Simulation summary

Crystal  Symmetry  System  Functional  Remark  Result  measured
t-hafnium oxide  -  -  DFT (LDA)  doubtful: it includes the strain energy of another functional's geometry  ΔHf -3.96 eV/atom  HfO2 (phase not stated): formation enthalpy = -271.5 kcal/mol (298 K)
ScIn2GaO6  #146  point defect Sr_Sc, substituted fraction x = 1/4  DFT-PBE  -  cell spin magnetic moment 0.998 μB; max. atomic spin moment ms 0.080 μB  -
Heusler FeCo2Ge  Fm-3m  -  DFT-PBE  -  cell length a 5.739 Å; ρ 8.656 g/cc; mean nearest-neighbour (NN) spacing 2.485 Å; separation of the closest pair of atoms 2.485 Å  a = 5.743 Å
Sc4SeTe5  Cm  -  HSEsol  -  theoretical energy gap 0.98 eV  -
CoCuAl3  #156  -  DFT-PBEsol  -  ΔHf -0.40 eV/atom  -
SnPtSe4  #12  sheet, 2-layer slab  DFT (LDA)  -  CBM depth below vacuum 5.04 eV  -
Al4PSb2As  #25  -  DFT-PBEsol  -  empirical-model Hv 5.178 GPa; speed of sound (longitudinal, polycrystalline) 5.413 km/s; polycrystalline transverse sound velocity 3.021 km/s; Debye temperature ΘD from the average sound velocity 341.3 K  -
CrMnB8  #12  (100) surface, 10.8 Å thick film  DFT-PBE  -  E_surf 3.73 J m-2  -
Al5InN6  P2/m  neutral Al vacancy (site 3 of 3), 24-atom cell  LAK  -  max. atomic spin moment ms 0.411 μB  -
TaAs2 (tantalum diarsenide)  #12  (001) surface, 20.2 Å thick film  DFT-PBEsol  -  E_surf 2.07 J m-2  -
PbSe (lead selenide)  -  (001) film, around 9 Å in thickness  DFT-PBEsol  -  CBM depth below vacuum 3.77 eV  -
Sn2PbS3  #164  (10-10) surface, 3.6 Å thick film  DFT-PBE  -  mean nearest-neighbour (NN) spacing 2.570 Å; height difference between the highest and lowest nuclei in the film 3.087 Å; separation of the closest pair of atoms 2.449 Å  -
Zr2Ti2Te7Se  -  sheet  HSEsol  doubtful: it includes the strain energy of another functional's geometry  enthalpy of mixing from the two-dimensional end members ZrTiSe4 and ZrTiTe4 of the same structure type -0.519 meV/atom  -
L12 NaPb3  -  (111) surface, 14.0 Å thick film  PET-OMAD-S (machine-learned potential)  -  E_surf 0.32 J m-2  -
WSe2 (tungsten diselenide)  #194  neutral point defect V_Se, biaxially strained by -4.5% in the (0001) plane, supercell of 24 atoms, selenium-rich  rev-vdW-DF2  -  E_f 2.12 eV  -
Sb2Te3 (antimony telluride)  #166  sheet, 3-layer slab  DFT (LDA)  -  ionization potential 4.64 eV  -